{"compound": "copper", "space_group": "Fm-3m, No. 225", "system": "complex of an interstitial O atom and a substitutional P_Cu defect, 108 atoms in the defect-free supercell", "method": "DFT (r2SCAN)", "remark": "not checked against measurements", "binding energy of the lowest-energy configuration found (positive = attractive) [eV]": 0.465}
{"compound": "aluminum", "space_group": "Fm-3m, No. 225", "system": "interstitial O paired with Si substituting for Al, 108-site supercell, pair separation 3.29 Å, 2 common host neighbors, O coordinated by 4 Al", "method": "RPBE on rescaled r2SCAN geometries", "remark": "not checked against measurements; takes r2SCAN's k-mesh correction, which is too large for this functional; may not be converged with the k-mesh", "binding energy of the complex (positive if association is favoured) [eV]": 0.020}